{"compound": "GaSb/In₀.₂₅Al₀.₅Ga₀.₂₅As₀.₅₆₂₅Sb₀.₄₃₇₅ heterojunction, strained to GaSb (001)", "method": "HSE06+SOC", "barrier height for electrons going from GaSb to In₀.₂₅Al₀.₅Ga₀.₂₅As₀.₅₆₂₅Sb₀.₄₃₇₅ [eV]": -0.0695, "barrier height for holes going from GaSb to In₀.₂₅Al₀.₅Ga₀.₂₅As₀.₅₆₂₅Sb₀.₄₃₇₅ [eV]": 0.441, "calculated band gap of GaSb [eV]": 0.589, "calculated band gap of In₀.₂₅Al₀.₅Ga₀.₂₅As₀.₅₆₂₅Sb₀.₄₃₇₅ [eV]": 0.961}
{"compound": "InSb₀.₀₆₂₅As₀.₉₃₇₅/In₀.₈₁₂₅Al₀.₀₆₂₅Ga₀.₁₂₅As₀.₉₃₇₅Sb₀.₀₆₂₅ heterojunction, strained to InAs (001)", "method": "HSE06+SOC", "barrier height for electrons going from InSb0.0625As0.9375 to In0.8125Al0.0625Ga0.125As0.9375Sb0.0625 [eV]": 0.0794, "barrier height for holes going from InSb0.0625As0.9375 to In0.8125Al0.0625Ga0.125As0.9375Sb0.0625 [eV]": 0.0169, "calculated band gap of InSb0.0625As0.9375 [eV]": 0.212, "calculated band gap of In₀.₈₁₂₅Al₀.₀₆₂₅Ga₀.₁₂₅As₀.₉₃₇₅Sb₀.₀₆₂₅ [eV]": 0.308}
{"compound": "In0.8125Ga0.1875As0.0625P0.9375/InP on InP(110)", "method": "HSE06+SOC", "barrier height for electrons going from In₀.₈₁₂₅Ga₀.₁₈₇₅As₀.₀₆₂₅P₀.₉₃₇₅ to InP [eV]": 0.0313, "barrier height for holes going from In₀.₈₁₂₅Ga₀.₁₈₇₅As₀.₀₆₂₅P₀.₉₃₇₅ to InP [eV]": 0.0819, "calculated band gap of In₀.₈₁₂₅Ga₀.₁₈₇₅As₀.₀₆₂₅P₀.₉₃₇₅ [eV]": 1.27, "calculated band gap of InP [eV]": 1.38}
{"compound": "β-In₀.₅Al₀.₅GaO₃/β-AlGa₀.₅In₀.₅O₃ heterojunction, strained to β-Al₀.₂₅In₀.₂₅Ga₁.₅O₃ (2̄01)", "method": "a dielectric-dependent hybrid+SOC", "barrier height for electrons going from β-In0.5Al0.5GaO3 to β-AlGa0.5In0.5O3 [eV]": 0.194, "calculated band gap of β-In0.5Al0.5GaO3 [eV]": 4.75, "calculated band gap of β-AlGa0.5In0.5O3 [eV]": 5.14}
{"compound": "In₀.₈₁₂₅Ga₀.₁₈₇₅As₀.₀₆₂₅P₀.₉₃₇₅/In₀.₆₈₇₅Ga₀.₃₁₂₅As₀.₅P₀.₅ heterojunction, strained to InP (001)", "method": "HSE06+SOC", "barrier height for electrons going from In₀.₈₁₂₅Ga₀.₁₈₇₅As₀.₀₆₂₅P₀.₉₃₇₅ to In₀.₆₈₇₅Ga₀.₃₁₂₅As₀.₅P₀.₅ [eV]": -0.186, "barrier height for holes going from In₀.₈₁₂₅Ga₀.₁₈₇₅As₀.₀₆₂₅P₀.₉₃₇₅ to In₀.₆₈₇₅Ga₀.₃₁₂₅As₀.₅P₀.₅ [eV]": -0.186, "calculated band gap of In₀.₈₁₂₅Ga₀.₁₈₇₅As₀.₀₆₂₅P₀.₉₃₇₅ [eV]": 1.32, "calculated band gap of In₀.₆₈₇₅Ga₀.₃₁₂₅As₀.₅P₀.₅ [eV]": 0.945}
{"compound": "Ge/Ge₀.₀₃₁₂₅Si₀.₉₆₈₇₅ heterojunction, strained to Si (110)", "method": "HSE06+SOC", "barrier height for electrons going from Ge to Ge0.03125Si0.96875 [eV]": -0.138, "barrier height for holes going from Ge to Ge0.03125Si0.96875 [eV]": 1.06, "calculated band gap of Ge [eV]": 0.173, "calculated band gap of Ge0.03125Si0.96875 [eV]": 1.09}
{"compound": "In₀.₁₈₇₅Al₀.₁₂₅Ga₀.₆₈₇₅As/Al₀.₈₇₅Ga₀.₁₂₅As₀.₉₃₇₅P₀.₀₆₂₅ heterojunction, strained to GaAs (001)", "method": "HSE06+SOC", "barrier height for electrons going from In₀.₁₈₇₅Al₀.₁₂₅Ga₀.₆₈₇₅As to Al₀.₈₇₅Ga₀.₁₂₅As₀.₉₃₇₅P₀.₀₆₂₅ [eV]": 0.202, "barrier height for holes going from In₀.₁₈₇₅Al₀.₁₂₅Ga₀.₆₈₇₅As to Al₀.₈₇₅Ga₀.₁₂₅As₀.₉₃₇₅P₀.₀₆₂₅ [eV]": 0.551, "calculated band gap of In₀.₁₈₇₅Al₀.₁₂₅Ga₀.₆₈₇₅As [eV]": 1.23, "calculated band gap of Al₀.₈₇₅Ga₀.₁₂₅As₀.₉₃₇₅P₀.₀₆₂₅ [eV]": 1.98}
{"compound": "Al0.125Ga0.875As0.875Sb0.125/GaSb0.125As0.875 heterojunction, strained to GaSb0.125As0.875 (001)", "method": "HSE06+SOC", "barrier height for electrons going from Al0.125Ga0.875As0.875Sb0.125 to GaSb0.125As0.875 [eV]": -0.143, "barrier height for holes going from Al0.125Ga0.875As0.875Sb0.125 to GaSb0.125As0.875 [eV]": -0.0657, "calculated band gap of Al₀.₁₂₅Ga₀.₈₇₅As₀.₈₇₅Sb₀.₁₂₅ [eV]": 1.20, "calculated band gap of GaSb0.125As0.875 [eV]": 0.993}
{"compound": "In₀.₄₃₇₅Al₀.₅₆₂₅As₀.₈₇₅P₀.₁₂₅/InP heterojunction, strained to InP (001)", "method": "HSE06+SOC", "barrier height for electrons going from In₀.₄₃₇₅Al₀.₅₆₂₅As₀.₈₇₅P₀.₁₂₅ to InP [eV]": -0.353, "barrier height for holes going from In₀.₄₃₇₅Al₀.₅₆₂₅As₀.₈₇₅P₀.₁₂₅ to InP [eV]": 0.141, "calculated band gap of In₀.₄₃₇₅Al₀.₅₆₂₅As₀.₈₇₅P₀.₁₂₅ [eV]": 1.60, "calculated band gap of InP [eV]": 1.38}
{"compound": "Ga₀.₆₂₅In₀.₃₇₅As/GaSb₀.₃₇₅As₀.₆₂₅ heterojunction, strained to InP (001)", "method": "HSE06+SOC", "barrier height for electrons going from Ga0.625In0.375As to GaSb0.375As0.625 [eV]": 0.337, "barrier height for holes going from Ga0.625In0.375As to GaSb0.375As0.625 [eV]": -0.302, "calculated band gap of Ga0.625In0.375As [eV]": 0.602, "calculated band gap of GaSb0.375As0.625 [eV]": 0.637}
{"compound": "GaAs/Al₀.₉₃₇₅Ga₀.₀₆₂₅As₀.₈₇₅P₀.₁₂₅ heterojunction, strained to GaAs (001)", "method": "HSE06+SOC", "barrier height for electrons going from GaAs to Al₀.₉₃₇₅Ga₀.₀₆₂₅As₀.₈₇₅P₀.₁₂₅ [eV]": 0.0658, "barrier height for holes going from GaAs to Al₀.₉₃₇₅Ga₀.₀₆₂₅As₀.₈₇₅P₀.₁₂₅ [eV]": 0.594, "calculated band gap of GaAs [eV]": 1.30, "calculated band gap of Al₀.₉₃₇₅Ga₀.₀₆₂₅As₀.₈₇₅P₀.₁₂₅ [eV]": 1.96}
{"compound": "β-In₀.₂₅Al₀.₇₅GaO₃/β-Al₀.₇₅In₀.₅Ga₀.₇₅O₃ heterojunction, strained to β-Al₀.₇₅In₀.₅Ga₀.₇₅O₃ (010)", "method": "a dielectric-dependent hybrid+SOC", "barrier height for electrons going from β-In0.25Al0.75GaO3 to β-Al0.75In0.5Ga0.75O3 [eV]": -0.456, "calculated band gap of β-In0.25Al0.75GaO3 [eV]": 5.41, "calculated band gap of β-Al₀.₇₅In₀.₅Ga₀.₇₅O₃ [eV]": 4.95}
{"compound": "InSb₀.₃₁₂₅P₀.₆₈₇₅/InP heterojunction, strained to InP (001)", "method": "HSE06+SOC", "barrier height for electrons going from InSb0.3125P0.6875 to InP [eV]": 0.0310, "calculated band gap of InP [eV]": 1.38}
{"compound": "Ga₀.₁₂₅Al₀.₈₇₅As/Ga₀.₉₃₇₅In₀.₀₆₂₅As heterojunction, strained to In₀.₁₈₇₅Al₀.₈₁₂₅P (001)", "method": "HSE06+SOC", "barrier height for electrons going from Ga0.125Al0.875As to Ga0.9375In0.0625As [eV]": 0.0387, "barrier height for holes going from Ga0.125Al0.875As to Ga0.9375In0.0625As [eV]": -0.556, "calculated band gap of Ga0.125Al0.875As [eV]": 1.79, "calculated band gap of Ga0.9375In0.0625As [eV]": 1.27}
{"compound": "Hg0.5625Zn0.4375S/MgS on GaAs(001)", "method": "HSE06+SOC", "barrier height for electrons going from Hg₀.₅₆₂₅Zn₀.₄₃₇₅S to MgS [eV]": 1.78, "barrier height for holes going from Hg₀.₅₆₂₅Zn₀.₄₃₇₅S to MgS [eV]": 1.35, "calculated band gap of Hg₀.₅₆₂₅Zn₀.₄₃₇₅S [eV]": 1.40, "calculated band gap of MgS [eV]": 4.53}
{"compound": "ZnTe/Cd₀.₇₅Mg₀.₂₅S₀.₅₆₂₅Se₀.₄₃₇₅ heterojunction, strained to ZnTe (110)", "method": "HSE06+SOC", "barrier height for electrons going from ZnTe to Cd₀.₇₅Mg₀.₂₅S₀.₅₆₂₅Se₀.₄₃₇₅ [eV]": -1.16, "barrier height for holes going from ZnTe to Cd₀.₇₅Mg₀.₂₅S₀.₅₆₂₅Se₀.₄₃₇₅ [eV]": 1.11, "calculated band gap of ZnTe [eV]": 1.99, "calculated band gap of Cd₀.₇₅Mg₀.₂₅S₀.₅₆₂₅Se₀.₄₃₇₅ [eV]": 1.94}
{"compound": "SrSnO₃/La₀.₅Bi₀.₅Ga₀.₂₅Sc₀.₇₅O₃ heterojunction, strained to SrSnO₃ (001)", "method": "a dielectric-dependent hybrid+SOC", "remark": "this method failed a lab check: barrier for electrons", "barrier height for electrons going from SrSnO₃ to La₀.₅Bi₀.₅Ga₀.₂₅Sc₀.₇₅O₃ [eV]": 0.900}
{"compound": "In0.375Al0.3125Ga0.3125Sb/In0.625Al0.375As0.125Sb0.875 on In0.5Ga0.5Sb(001)", "method": "HSE06+SOC", "barrier height for electrons going from In₀.₃₇₅Al₀.₃₁₂₅Ga₀.₃₁₂₅Sb to In₀.₆₂₅Al₀.₃₇₅As₀.₁₂₅Sb₀.₈₇₅ [eV]": -0.0433, "barrier height for holes going from In₀.₃₇₅Al₀.₃₁₂₅Ga₀.₃₁₂₅Sb to In₀.₆₂₅Al₀.₃₇₅As₀.₁₂₅Sb₀.₈₇₅ [eV]": 0.0696, "calculated band gap of In₀.₃₇₅Al₀.₃₁₂₅Ga₀.₃₁₂₅Sb [eV]": 0.668, "calculated band gap of In₀.₆₂₅Al₀.₃₇₅As₀.₁₂₅Sb₀.₈₇₅ [eV]": 0.694}
{"compound": "CdSe/Hg0.5625Cd0.4375Se on GaSb(001)", "method": "HSE06+SOC", "barrier height for electrons going from CdSe to Hg₀.₅₆₂₅Cd₀.₄₃₇₅Se [eV]": -0.670, "barrier height for holes going from CdSe to Hg₀.₅₆₂₅Cd₀.₄₃₇₅Se [eV]": -0.318, "calculated band gap of CdSe [eV]": 1.39, "calculated band gap of Hg₀.₅₆₂₅Cd₀.₄₃₇₅Se [eV]": 0.401}
{"compound": "In₀.₁₈₇₅Al₀.₁₂₅Ga₀.₆₈₇₅As/In₀.₇₅Al₀.₁₈₇₅Ga₀.₀₆₂₅As₀.₇₅Sb₀.₂₅ heterojunction, strained to InP (001)", "method": "HSE06+SOC", "barrier height for electrons going from In₀.₁₈₇₅Al₀.₁₂₅Ga₀.₆₈₇₅As to In₀.₇₅Al₀.₁₈₇₅Ga₀.₀₆₂₅As₀.₇₅Sb₀.₂₅ [eV]": -0.0684, "barrier height for holes going from In₀.₁₈₇₅Al₀.₁₂₅Ga₀.₆₈₇₅As to In₀.₇₅Al₀.₁₈₇₅Ga₀.₀₆₂₅As₀.₇₅Sb₀.₂₅ [eV]": -0.265, "calculated band gap of In₀.₁₈₇₅Al₀.₁₂₅Ga₀.₆₈₇₅As [eV]": 0.819, "calculated band gap of In₀.₇₅Al₀.₁₈₇₅Ga₀.₀₆₂₅As₀.₇₅Sb₀.₂₅ [eV]": 0.486}
{"compound": "InP/Cd₀.₅Hg₀.₅S heterojunction, strained to InP (110)", "method": "HSE06+SOC", "remark": "this method failed a lab check: barrier for electrons", "barrier height for electrons going from InP to Cd0.5Hg0.5S [eV]": -0.638}
{"compound": "Si/Si₀.₈₇₅Ge₀.₀₉₃₇₅Sn₀.₀₃₁₂₅ heterojunction, strained to Si (001)", "method": "HSE06+SOC", "barrier height for electrons going from Si to Si₀.₈₇₅Ge₀.₀₉₃₇₅Sn₀.₀₃₁₂₅ [eV]": 0.0128, "barrier height for holes going from Si to Si₀.₈₇₅Ge₀.₀₉₃₇₅Sn₀.₀₃₁₂₅ [eV]": -0.232, "calculated band gap of Si [eV]": 1.12, "calculated band gap of Si₀.₈₇₅Ge₀.₀₉₃₇₅Sn₀.₀₃₁₂₅ [eV]": 0.903}
{"compound": "GaAs0.0625P0.9375/Al0.75Ga0.25As0.375P0.625 on In0.375Al0.625P(001)", "method": "HSE06+SOC", "barrier height for electrons going from GaAs₀.₀₆₂₅P₀.₉₃₇₅ to Al₀.₇₅Ga₀.₂₅As₀.₃₇₅P₀.₆₂₅ [eV]": -0.117, "barrier height for holes going from GaAs₀.₀₆₂₅P₀.₉₃₇₅ to Al₀.₇₅Ga₀.₂₅As₀.₃₇₅P₀.₆₂₅ [eV]": 0.358, "calculated band gap of GaAs₀.₀₆₂₅P₀.₉₃₇₅ [eV]": 1.68, "calculated band gap of Al₀.₇₅Ga₀.₂₅As₀.₃₇₅P₀.₆₂₅ [eV]": 1.93}
{"compound": "Hg0.375Mg0.625S0.8125Se0.1875/CdS0.75Se0.25 on InP(110)", "method": "HSE06+SOC", "barrier height for electrons going from Hg₀.₃₇₅Mg₀.₆₂₅S₀.₈₁₂₅Se₀.₁₈₇₅ to CdS₀.₇₅Se₀.₂₅ [eV]": -0.0828, "barrier height for holes going from Hg₀.₃₇₅Mg₀.₆₂₅S₀.₈₁₂₅Se₀.₁₈₇₅ to CdS₀.₇₅Se₀.₂₅ [eV]": -0.120, "calculated band gap of Hg₀.₃₇₅Mg₀.₆₂₅S₀.₈₁₂₅Se₀.₁₈₇₅ [eV]": 2.06, "calculated band gap of CdS₀.₇₅Se₀.₂₅ [eV]": 1.86}